{"compound": "amorphous Ga-Zn oxide (Ga:Zn = 5:1)", "system": "Ga atom (with a share of the trapped electrons; neighbours O at 1.85, 1.91 and 1.97 Å; nearest metal Zn at 2.51 Å; 4.21 Å from the defect) at interstitial H (charge -1; as a hydroxyl; nearest metals Ga at 2.4 Å, Ga at 2.6 Å, Zn at 2.6 Å, Ga at 2.7 Å and Zn at 2.9 Å)", "method": "r2SCAN", "remark": "not checked against measurements; a learned potential made the glass; metals trap two of the electrons; includes a lasting rearrangement of the glass; without the cell's charged background, about 0.2 eV higher per unit of positive charge; with the core hole its sign may differ", "initial-state Ga 1s core-level shift (CLS) from the mean Ga binding energy in the defect-free film [eV]": 0.19, "Ga 1s binding energy shift in the initial-state approximation, relative to the same atom without the defect [eV]": 0.20}
{"compound": "amorphous In-Ga-Zn oxide (In:Ga:Zn = 1:4:1)", "system": "Ga atom (bonded to 5 O; to 6 O without the defect; 3.73 Å from the defect) at an O vacancy (charge 0; the missing O was bonded to 3 In and 1 Ga; nearest metals Ga at 1.6 Å, In at 1.8 Å, In at 2.6 Å, In at 2.7 Å and Ga at 3.2 Å)", "method": "r2SCAN", "remark": "not checked against measurements; a learned potential made the glass; with the core hole its sign may differ", "initial-state Ga 1s core-level shift (CLS) from the mean Ga binding energy in the defect-free film [eV]": 0.05, "Ga 1s binding energy shift in the initial-state approximation, relative to the same atom without the defect [eV]": 0.19}